DFT results

Q: What does r2SCAN+U give for Ni3 O4 Zn1 (space group R-3m)?
A: The average volume per atom is 9.3 Å³/atom.

Task: estimate the r2SCAN+rVV10 result for MnTaNb2S6 (space group P1).
Answer: average volume per atom 18.5 Å³/atom

Task: estimate the DFT (r2SCAN) result for ordered Hf0.5Zr2.5WRe5 (space group R3m).
Answer: average volume per atom 17.5 Å³/atom

Q: What does r2SCAN+rVV10 give for NiVTe2 (space group Pmna)?
A: The average volume per atom is 21.9 Å³/atom.

Q: What does r2SCAN+rVV10 give for Ni1 Sn2 Te3 (space group P21/m)?
A: The average volume per atom is 27.7 Å³/atom.

Task: estimate the rev-vdW-DF2 result for Bi1 Cl8 Sb1 (space group P21/c).
Answer: average volume per atom 29.7 Å³/atom

Task: estimate the DFT (r2SCAN) result for B2 Hf5 (space group I4/mmm).
Answer: average volume per atom 18.1 Å³/atom

Task: estimate the DFT (r2SCAN) result for Cu1 Ni1 Pt1 (space group I4mm).
Answer: average volume per atom 12.6 Å³/atom